Computed values

Within DFT (r2SCAN), HfMoCr4 (F-43m) is found to have a calculated electronic band gap E_g with SOC included of 0.00 eV.
BaMg9In2 (I41/amd) was studied in DFT (r2SCAN), where its Mg–In nearest-neighbor distance equals 3.00 Å and its Ba–Mg nearest-neighbor distance equals 3.84 Å.
KNaPuCl6 (P-31c) was studied in r2SCAN+U, where its formation energy per atom equals -2.13 eV/atom.
Mg₂Co₅AlB₂ (#127) was studied in DFT (r2SCAN), where its PDOS(E_F) of cobalt 3d orbitals per eV per atom of Co equals 0.59, its PDOS(E_F) of aluminum 3p orbitals per eV per atom of Al equals 0.21 and its PDOS(E_F) of boron 2p orbitals per eV per atom of B equals 0.18.
CaY₂PtO₆ (#14) was studied in DFT (r2SCAN), where its CBM effective mass equals 2.90 m₀.
Within DFT (r2SCAN), Ta₄W₃Mo₄ (#12) is found to have an avg. Bader charge (Ta) of 0.47 e, an avg. Bader charge (W) of -0.41 e and an avg. Bader charge (Mo) of -0.16 e.
NaCd₂InTe₄ (#121) was studied in r2SCAN+rVV10, where its calculated min. direct gap (incl. SOC) equals 1.15 eV.
Within r2SCAN+U+rVV10, Cr(SO₄)₂Br (#12) is found to have an avg. Bader charge (Cr) of 2.07 e, an avg. Bader charge (S) of 4.09 e, an avg. Bader charge (Br) of 0.33 e and an avg. Bader charge (O) of -1.32 e.
Ni₂AsP (#14) was studied in DFT (r2SCAN), where its electric field gradient V_zz at As equals 14.4 ×10²¹ V/m², its EFG asymmetry parameter η at the As site equals 0.35, its magnitude of the As quadrupole coupling constant equals 108 MHz, its highest As NQR frequency equals 55.1 MHz, its electric field gradient V_zz at P equals 6.03 ×10²¹ V/m² and its EFG asymmetry parameter η at the P site equals 0.54.
Within r2SCAN+rVV10, KLiAgBr₃ (#11) is found to have a formation energy per atom of -1.36 eV/atom.
PuIr4B4 (P42/n) was studied in DFT (r2SCAN), where its modulus of the Pu atomic spin moment with SO coupling equals 4.56 μ_B.
Within DFT (r2SCAN), CuPdF₄ (#14) is found to have a net magnetization of 0.17 μ_B/atom.
Co₄Cu (#87) was studied in DFT (r2SCAN), where its d_NN(Co–Co) equals 2.45 Å and its Co–Cu nearest-neighbor distance equals 2.49 Å.
Mg₆Ag₂Zn (#71) was studied in DFT (r2SCAN), where its ρ × λ (worst axis) equals 19.9 ×10⁻¹⁶ Ω m².
CaSn(H₂PO₂)₆ (#148) was studied in r2SCAN+rVV10, where its elastic constant C15 equals 2.8 GPa.
Al₅C₃N (#194) was studied in DFT (r2SCAN), where its aluminum 3p occupation number per atom equals 1.3, its aluminum 3p band centre (filled states only, valence band top at zero) equals -5.52 eV, its carbon 2p occupation number per atom equals 3.9, its carbon 2p band centre (filled states only, valence band top at zero) equals -2.63 eV, its nitrogen 2p occupation number per atom equals 4.6 and its nitrogen 2p band centre (filled states only, valence band top at zero) equals -4.57 eV.
Au₃(AsF₆)₂F₆ (#14) was studied in hybrid DFT (HSE06), where its calculated band-gap energy equals 2.72 eV.
Within DFT (r2SCAN), Ca₈RhAg₂ (#12) is found to have a B_0 of 23 GPa.
193Ir Mössbauer spectroscopy of LaMgIrZn₂ (#44) was studied in DFT (r2SCAN), where its δ_IS (Ir, rel. to Ir metal) equals 1.79 mm/s.
Within DFT (r2SCAN), LiPaPN (#129) is found to have a CBM effective mass of 0.80 m₀.
Within r2SCAN+U, BaCo₂(PO₄)₂ (#14) is found to have a site-averaged Co spin moment (incl. induced contributions) of 3 μ_B.
Within DFT (r2SCAN), Sc₃Zr₂Al (#65) is found to have a d_NN(Sc–Sc) of 3.10 Å and a Zr–Al nearest-neighbor distance of 3.11 Å.
Within r2SCAN+U, trirutile LiNiFeF₆ (#102) is found to have a formation energy per atom of -2.66 eV/atom.
Within DFT (r2SCAN), Hf₃O₃N₂ (#63) is found to have a m_e*[100] of 0.49 m₀, an electron effective mass along the b axis of 2.2 m₀ and an electron m* (∥ c) of 18 m₀.